First-principles data

In4YLa3S12 [Pm, #6] by HSE06 hybrid DFT (remark: doubtful: it includes the strain energy of another functional's geometry) => ΔE_mix vs. Pnma YInS3 and Pnma LaInS3 2.986 meV/atom